DFT results

| Crystal | Symmetry | Theory | Remark | E_f [eV/atom] | experiment |
|---|---|---|---|---|---|
| Cu3PO4 | P-3m1, no. 164 | r2SCAN meta-GGA | doubtful: it includes the strain energy of another functional's geometry | -1.3 | - |
| MgGaAsO | Pca21 | MACE-MPA-0 (machine-learned potential) | - | -1.3 | - |
| α-NaAlO2 | R-3m, no. 166 | PBEsol+D3 | - | -2.9 | NaAlO2 (Pna21): formation enthalpy = -273 kcal/mol (298 K) |
| In2SnTeO8 | Cmmm, no. 65 | r2SCAN meta-GGA | - | -1.6 | - |
| KNaZn2As2 | P-3m1, no. 164 | r2SCAN meta-GGA | - | -0.6 | - |
| ReFe4 | I4/mmm | DFT (PBEsol) | - | 0.0 | - |
| CdRhNiPb | F-43m, no. 216 | rSCAN | doubtful: it includes the strain energy of another functional's geometry | 0.1 | - |
| ScAgCuGa | F-43m, no. 216 | BEEF-vdW | - | -0.3 | - |